SiCl(CH3)3 + GeH4 → SiHCl(CH3)2 + GeH3CH3 (gas-phase ligand exchange) by r2SCAN-D4//ωB97X-D3(BJ) (remark: not checked against measurements) -> reaction enthalpy at 298 K 26.6 kJ/mol
gas-phase proton-transfer reaction Al(CH3O)2Cl + CH3OH → Al(CH3O)3 + HCl by r2SCAN-D4//ωB97X-D3(BJ) -> reaction enthalpy at 298 K 26.1 kJ/mol
gas-phase abstraction Ti(CH3)2Cp2 + Cl → Ti(CH2)(CH3)Cp2 + HCl by PW6B95-D3(BJ)//ωB97X-D3(BJ) (remark: the same calculation in ωB97M-V missed its lab check on transition metals' reaction enthalpies) -> reaction enthalpy at 298 K -29.2 kJ/mol
gas-phase proton-transfer reaction WO(NH2)F3 + NH3 → WO(NH2)2F2 + HF by CCSD(T)//ωB97X-D3(BJ) (remark: the same calculation in ωB97M-V missed its lab check on transition metals' reaction enthalpies) -> reaction enthalpy at 298 K 30.1 kJ/mol